r2SCAN+rVV10 gives the band of the rock of CH3 bonded to O (2 modes per cell) at the reacting site after the step O-H* + Hf(MeCp)2Me(OMe) → O-Hf(MeCp)2(OMe)* + CH4 on (101)-oriented alpha-cristobalite SiO2 with 4.9 Q3 Si-OH surface sites per nm² (1.6 nm² per periodic cell) (remark: such values missed their lab check in r2SCAN+rVV10; the product may have lower forms) an intensity-weighted harmonic frequency ΣI_iω_i/ΣI_i of 1187 cm-1 and a harmonic frequency with H replaced by D of 918 cm-1.
ωB97X-D3(BJ) predicts that gaseous TaOF (name: fluorooxotantalum) has an ω_harm (mode 1 of 3, numbered by increasing wavenumber) of 214 cm-1, an ω_harm (mode 2 of 3, numbered by increasing wavenumber) of 681 cm-1 and an ω_harm (mode 3 of 3, numbered by increasing wavenumber) of 1056 cm-1.
r2SCAN+rVV10 predicts that the band of the twist of BH2 bonded to Ge and Si (mixed with the Ge-B stretch of BH2 bonded to Ge and Si; the lower in wavenumber of 2 such; one mode per cell) at the reacting site after the step BH3(g) + H* → BH2* + H2(g) (at a surface Ge atom next to Si) on Si(001)(2×1)-H (2.4 nm² per periodic cell) (remark: the product may have lower forms) has a harmonic wavenumber of 588 cm-1.
r2SCAN gives the H_i–N_i pair in 4H-SiC (4H polytype, charge 0, Cs symmetry, local vibrational mode: the 2nd highest of 8, a bend or wag of H across its bond to C) a harmonic wavenumber of 1525 cm-1, a ν̃_harm (¹⁴N → ¹⁵N at the defect's N) of 1521 cm-1 and a harmonic frequency with ¹³C replacing one ¹²C atom 1.09 Å from the defect's H of 1523 cm-1.
r2SCAN predicts that the O_i defect in cubic diamond (C) (charge 0, C2 symmetry, further mode above the host's phonon bands: the highest of 2, largest on a C with 4 C as neighbours) has a harmonic wavenumber of 1450 cm-1.
PBEsol at r2SCAN's lattice gives the Al_Hf–Si_Hf pair in monoclinic HfO2 (charge -1, C1 symmetry, local vibrational mode: the highest of 3) (remark: its lab check passed, but had no case like this) a harmonic wavenumber of 866 cm-1.
r2SCAN predicts that the N_O–Si_Ga pair in InGaZnO4 [P2/m, monoclinic] (Ga and Zn ordered in rows, charge 0, C1 symmetry, local vibrational mode: the 4th highest of 4) (remark: its lab check passed, but had no case like this) has a harmonic wavenumber of 775 cm-1, a harmonic LVM frequency ω with ³⁰Si instead of ²⁸Si as the defect Si atom of 767 cm-1, a ν̃_harm (¹⁴N → ¹⁵N at the defect's N) of 774 cm-1 and a ¹⁸O-labelled mode wavenumber in the harmonic approximation (label replacing one ¹⁶O at 1.68 Å from the Si of the defect) of 753 cm-1.
r2SCAN+rVV10 gives the band of the skeletal bend at Al bonded to six O (mixed with the Hf-O stretch of O bonded to two Al and Hf; Al-O stretch of O bonded to two Al and Hf; one mode per cell) at the reacting site after the step O-H* + HfCl4 → O-HfCl3* + HCl on (0001)-oriented α-Al2O3 with a hydroxylated surface (15.3 bridging OH sites/nm²) (1.4 nm² per periodic cell) (remark: such values missed their lab check in r2SCAN+rVV10; the product may have lower forms) a harmonic wavenumber of 763 cm-1 and a harmonic frequency with H replaced by D of 759 cm-1.